Computed values

Task: estimate the r2SCAN-D4/SMD//B3LYP-D4 result for the aqueous cleavage of the Si-Si bond of SiH(SiH3)(OH)-SiH3 (a cluster model of silicon) by HF with H3O⁺ (3 further explicit waters, etchant at 1 mol/L, its parts already together, associative path) (remark: this method missed its lab check; in ωB97M-V/SMD it lies below a neighboring minimum, so is no barrier from that side).
Answer: Gibbs free energy change from the isolated reactants to the second transition state (hydrogen transfer) at 25 °C 57.1 kJ/mol

Task: estimate the ωB97M-V/SMD//B3LYP-D4 result for the aqueous cleavage of the Si-Ge bond of Si(OH)-Ge at a corner of a ten-atom cage cut from silicon and capped with H, as on a (111) face, with Si elsewhere (a cluster model of SiGe) by HF2⁻ (3 further explicit waters, etchant at 1 mol/L, associative path) (remark: this method missed its lab check; no saddle was found, so a constrained structure stands in for it).
Answer: Gibbs free energy of TS2 (Si–Ge bond cleavage) relative to the separated reactants at 25 °C 50.4 kJ/mol

Q: What does PBE0-D3(BJ)/SMD//B3LYP-D4 give for the aqueous cleavage of the In-P bond of In(OH)2(H2O)-PH2 (a cluster model of InP) by acid hydrolysis with H3O⁺ (6 further explicit waters, etchant at 1 mol/L, hydrolysis) (remark: this method missed its lab check; no saddle was found, so a constrained structure stands in for it; includes the metal's uptake of water; the metal may hold too few waters)?
A: The Gibbs free energy of TS2 (In–P bond cleavage) relative to the separated reactants at 25 °C is 2.7 kJ/mol.

Task: estimate the r2SCAN-D4/SMD//B3LYP-D4 result for the aqueous cleavage of the Si-N bond of Si(NH2)3-NH2 (a cluster model of silicon nitride) by water (1 further explicit water, in pure water, associative path) (remark: this method missed its lab check; in ωB97M-V/SMD it lies below a neighboring minimum, so is no barrier from that side).
Answer: Gibbs free energy of TS2 (Si–N bond cleavage) relative to the separated reactants at 25 °C -4.7 kJ/mol